Simulation summary

We ran DFT-PBEsol on MgCdHgS3 in Cm (remark: without LO-TO splitting) and found that its top zone-centre optical mode is 341 1/cm.
When lanthanum rhodium arsenide (LaRhAs) in I4_1md is calculated with DFT-HSE06 (remark: without LO-TO splitting), the top zone-centre optical mode is 246 1/cm.
We ran DFT-r2SCAN on GeHf2Te3 in P-3m1 (remark: without LO-TO splitting) and found that its top zone-centre optical mode is 174 1/cm.
We ran DFT-HSE06 on lead iridium oxide (Pb2IrO3) in Immm (remark: without LO-TO splitting) and found that its top zone-centre optical mode is 777 1/cm.
When strontium cadmium oxide (SrCdO2) in Pnma is calculated with DFT-r2SCAN (remark: without LO-TO splitting), the top zone-centre optical mode is 542 1/cm.
When Cd3ZnSeTe3 in R3m (-2.25% equibiaxial strain in (10-10), other strain components zero) is calculated with DFT-PBEsol (remark: without LO-TO splitting), the top zone-centre optical mode is 225 1/cm.
We ran PET-MAD-S 1.6 (machine-learned potential) on CdZn3S3Te in P3m1 (uniaxially strained by +1.5% along [1-100], zero transverse strain) (remark: without LO-TO splitting) and found that its top zone-centre optical mode is 327 1/cm.
When GaPbO3 in P-31m (on the lattice of AlPbO3) is calculated with DFT-PBEsol (remark: without LO-TO splitting), the top zone-centre optical mode is 680 1/cm.
When InSn in P4/mmm (-2% uniaxial strain along [100]) is calculated with DFT (LDA) (remark: doubtful: the k-mesh, or the interpolation on it, may be too coarse; without LO-TO splitting), the top zone-centre optical mode is 94 1/cm.
When Y3As2Bi in P-3m1 is calculated with MACE-MPA-0 (machine-learned potential) (remark: without LO-TO splitting), the top zone-centre optical mode is 184 1/cm.
When cadmium mercury sulfide (CdHg6S7) in R3m is calculated with Stillinger-Weber (force field) (remark: without LO-TO splitting), the top zone-centre optical mode is 367 1/cm.
We ran DFT-PBEsol on silver copper bromide (AgCu2Br4) in I-4 (constrained to the AgCu2I4 lattice) (remark: without LO-TO splitting) and found that its top zone-centre optical mode is 173 1/cm.